cubic aluminum monophosphide (110), d_slab = 13.5 Å
functional: HSE03
calculated smallest direct gap: 1.956 eV
lab value: bulk AlP (F-43m): smallest direct gap 3.6 eV (298 K)

Ni2In3 (0001) (P-3m1, No. 164), d_slab = 21.5 Å
functional: PBEsol
remark: doubtful: it includes the strain energy of another functional's geometry
surface formation energy: 1.2 J m⁻²

HgMnO3 (Pm-3m, No. 221), neutral Mn vacancy, 40 atoms/cell
functional: PBE
average outward movement of the atoms coordinating the defect site: 0.127 Å
maximum displacement of a host atom from its unrelaxed position: 0.184 Å

PtNi3Ge2Si2 (Pm), Cu substituting for Ni (site 6 of 6), 16.7% Cu
functional: PBEsol
density of electronic states g(E) within roughly 0.4 eV on either side of the Fermi level: 0.327 states/eV per atom

HfTiC2 (P4/mmm)
functional: rev-vdW-DF2
density of electronic states g(E) within roughly 0.4 eV on either side of the Fermi level: 0.151 states/eV per atom

frohbergite (iron ditelluride)
functional: PBEsol
formation energy: -0.3 eV atom⁻¹
lab value: formation enthalpy -17.2 kcal/mol (298 K)

Ge4SnSiN8 (Pm, No. 6)
functional: MACE-MPA-0 (machine-learned potential)
formation energy: -0.2 eV atom⁻¹

TiPdSi2 (010) (P21/m, No. 11), d_slab = 7.0 Å
functional: r2SCAN
vacuum work function: 4.6 eV

ordered Sb2Se1.5Te1.5 (Pm, No. 6), freestanding sheet, 2-layer stack
functional: PBEsol+D3
calculated smallest direct gap: 0.421 eV

C15 ScAl2, neutral Al vacancy, supercell size: 24 atoms, chemical potential limit: Sc-rich
functional: revTPSS
remark: doubtful: it includes the strain energy of another functional's geometry
E_form: 1.3 eV

HgZnS2 (P3m1)
functional: PBEsol
hole effective mass mh* harmonically averaged over directions: 0.171 mₑ
Hill shear modulus: 22.30 GPa
aggregate Young's modulus Y (VRH): 60.16 GPa
stiffness matrix element C11: 90.60 GPa
stiffness matrix element C12: 50.19 GPa

PdNiSi2 (P21/m), neutral Si vacancy (8-fold site), 32-atom cell
functional: PBE
density of electronic states g(E) within roughly 0.4 eV on either side of the Fermi level: 0.306 states/eV per atom